First-principles data

- Zr2InAl intermetallic [I-4m2, No. 119]: PET-OMat-S (machine-learned potential) shear modulus (Hill average) 44.23 GPa, Young's modulus (Hill average) 114.4 GPa, elastic constant C11 143.8 GPa, elastic constant C12 114.2 GPa, elastic constant C13 37.62 GPa, elastic constant C33 170.2 GPa
- Hf5VRu4 intermetallic [P4/mmm, No. 123]: PET-OMat-S (machine-learned potential) (remark: not the ground state) shear modulus (Hill average) 81.97 GPa, Young's modulus (Hill average) 212.1 GPa, elastic constant C11 319.3 GPa, elastic constant C12 89.36 GPa, elastic constant C13 105.5 GPa, elastic constant C33 302.2 GPa
- La4SbN2 [Cmcm, No. 63]: SevenNet-l3i5 (machine-learned potential) shear modulus (Hill average) 23.16 GPa, Young's modulus (Hill average) 63.37 GPa, Poisson's ratio (Hill average) 0.368
- Hf5RuRh4 intermetallic [P4/mmm, No. 123]: PET-MAD-S 1.6 (machine-learned potential) shear modulus (Hill average) 33.14 GPa, Young's modulus (Hill average) 92.85 GPa, elastic constant C11 191.1 GPa, elastic constant C12 139.4 GPa, elastic constant C13 142.0 GPa, elastic constant C33 178.6 GPa
- GaInPAs [P222_1, No. 17]: DFT-PBEsol shear modulus (Hill average) 36.50 GPa, Young's modulus (Hill average) 92.83 GPa, Poisson's ratio (Hill average) 0.272, Vickers hardness (empirical estimate) 5.511 GPa, longitudinal speed of sound in a polycrystal 4.810 km/s, transverse speed of sound in a polycrystal 2.693 km/s
- WMoGe2Si2 [Amm2]: PET-MAD-S 1.6 (machine-learned potential) shear modulus (Hill average) 153.3 GPa, Young's modulus (Hill average) 359.8 GPa, Poisson's ratio (Hill average) 0.174, longitudinal speed of sound in a polycrystal 6.421 km/s, transverse speed of sound in a polycrystal 4.035 km/s, elastic Debye temperature 546.8 K
- Ni5Ga2Sb [I4/mmm]: DFT-PBEsol shear modulus (Hill average) 65.04 GPa, Young's modulus (Hill average) 174.4 GPa, elastic constant C11 261.8 GPa, elastic constant C12 122.7 GPa, elastic constant C13 160.3 GPa, elastic constant C33 230.8 GPa
- Te2P2S [C2/m, No. 12]: r²SCAN+D3(BJ) shear modulus (Hill average) 26.05 GPa, Young's modulus (Hill average) 64.05 GPa, Poisson's ratio (Hill average) 0.229
- zirconium titanium nitride Zr2TiN2 [C2/m, No. 12]: PET-MAD-S 1.6 (machine-learned potential) shear modulus (Hill average) 117.0 GPa, Young's modulus (Hill average) 289.2 GPa, Poisson's ratio (Hill average) 0.236, longitudinal speed of sound in a polycrystal 7.308 km/s, transverse speed of sound in a polycrystal 4.298 km/s, elastic Debye temperature 595.0 K
- Nb3IrPt2 intermetallic [P4/mmm, No. 123]: PET-OMAD-S (machine-learned potential) shear modulus (Hill average) 109.6 GPa, Young's modulus (Hill average) 283.7 GPa, elastic constant C11 402.6 GPa, elastic constant C12 95.19 GPa, elastic constant C13 177.4 GPa, elastic constant C33 366.8 GPa
- TaTi3Cu6Ga2 intermetallic [Cm, No. 8]: PET-OMat-S (machine-learned potential) shear modulus (Hill average) 41.88 GPa, Young's modulus (Hill average) 113.0 GPa, highest zone-centre vibration of the computed cell 258.9 cm⁻¹, energy of mixing from Ti2Cu3Ga and Ta2Cu3Ga in the Cmmm structure 7.110 meV/atom, Poisson's ratio (Hill average) 0.349, longitudinal speed of sound in a polycrystal 4.703 km/s
- barium magnesium aluminum arsenide Ba2MgAl2As4 [C2/m, No. 12]: MACE-MPA-0 (machine-learned potential) shear modulus (Hill average) 22.36 GPa, Young's modulus (Hill average) 57.72 GPa, Poisson's ratio (Hill average) 0.291, longitudinal speed of sound in a polycrystal 4.060 km/s, transverse speed of sound in a polycrystal 2.206 km/s, elastic Debye temperature 246.7 K